{"formula": "Al3AsInP2Sb", "sg": "P1, #1", "xc": "LAK", "remark": "doubtful: it includes the strain energy of another functional's geometry", "energy relative to the composition-weighted average of In4P2AsSb and Al4P2AsSb in their I-4 forms [meV/atom]": 7.325}